First-principles data

Task: estimate the DFT (r2SCAN) result for strontium peroxide (SrO2) (Cmcm, no. 63) (uniaxially strained by -1% along [100]).
Answer: static dielectric constant 6.5

Task: estimate the vdW-DF3-opt2 result for SrNiGe3 (I4mm, no. 107).
Answer: electronic DOS in a window of about ±0.2 eV centered on the Fermi energy 0.352 states/eV per atom

Q: What does DFT (PBEsol) give for ordered K1.5Na0.5Se (P-4m2, no. 115)?
A: The lowest q = 0 optical phonon frequency ν_opt (minus sign if imaginary) is 58.40 1/cm, the orientationally averaged electronic relative permittivity εr,∞ is 3.529, the isotropically averaged refractive index n(λ → ∞) is 1.879 and the optical birefringence (extraordinary minus ordinary) is -0.001.

Task: estimate the DFT (r2SCAN) result for RbScHgBr6 (P312, no. 149) (remark: without LO-TO splitting).
Answer: highest optical phonon frequency at Γ 242 1/cm